Within DFT (r2SCAN), an O atom (bonded to 1 In, 1 Ga and 2 Zn; 2.56 Å from the defect) at an O vacancy (charge 0; the missing O was bonded to 1 In and 2 Ga; nearest metals Ga at 1.4 Å, Ga at 1.7 Å, In at 2.3 Å, Ga at 3.5 Å and Zn at 3.6 Å) in amorphous In-Ga-Zn-O (In:Ga:Zn = 2:3:1) (remark: not checked against measurements; a learned potential made the glass; with the core hole its sign may differ) is found to have an initial-state O 1s binding-energy shift (relative to its element's mean in the defect-free film) of 0.41 eV and an initial-state O 1s binding-energy shift (relative to the same atom without the defect) of 0.27 eV.

Within DFT (r2SCAN), an O atom (neighbours Ga at 1.83 Å (which has 4 O), Zn at 1.90 Å (3 O), In at 2.10 Å (5 O); 2.88 Å from the defect) at an O vacancy (charge +2; the missing O was bonded to 2 Ga and 1 Zn; nearest metals Ga at 2.5 Å, Ga at 2.9 Å, Zn at 3.0 Å, Ga at 3.6 Å and In at 3.8 Å) in low-density amorphous InGaZnO4 (4.75 g/cm³) (remark: not checked against measurements; a learned potential made the glass; without the cell's charged background, about 0.2 eV higher per unit of positive charge; with the core hole its sign may differ) is found to have an initial-state O 1s binding-energy shift (relative to its element's mean in the defect-free film) of 0.58 eV and an initial-state O 1s binding-energy shift (relative to the same atom without the defect) of 1.02 eV.

Within DFT (r2SCAN), an O atom (bonded to 2 Ga and 1 Zn; 2.01 Å from the defect) at an O vacancy (charge +2; the missing O was bonded to 1 Ga and 3 Zn; nearest metals Ga at 2.1 Å, Zn at 2.2 Å, Zn at 2.2 Å, Zn at 2.2 Å and Ga at 3.0 Å) in amorphous oxide of Ga and Zn in the atomic ratio 1:1 (remark: not checked against measurements; a learned potential made the glass; includes a lasting rearrangement of the glass; without the cell's charged background, about 0.2 eV higher per unit of positive charge; with the core hole its sign may differ) is found to have an initial-state O 1s binding-energy shift (relative to its element's mean in the defect-free film) of 0.40 eV and an initial-state O 1s binding-energy shift (relative to the same atom without the defect) of 0.41 eV.

An O atom (bonded to 3 In and 1 Ga; to 2 In and 1 Ga without the defect; 3.00 Å from the defect) at an O vacancy holding two H (charge +2; as one H on metal and a hydroxyl; the missing O was bonded to 4 In; nearest metals In at 2.1 Å, In at 2.2 Å, In at 2.3 Å, In at 2.7 Å and In at 3.6 Å) in amorphous In-Ga-Zn-O (In:Ga:Zn = 4:1:1) was studied in DFT (r2SCAN) (remark: not checked against measurements; a learned potential made the glass; includes a lasting rearrangement of the glass; without the cell's charged background, about 0.2 eV higher per unit of positive charge; with the core hole its sign may differ), where its initial-state O 1s binding-energy shift (relative to its element's mean in the defect-free film) equals 0.37 eV and its initial-state O 1s binding-energy shift (relative to the same atom without the defect) equals 0.21 eV.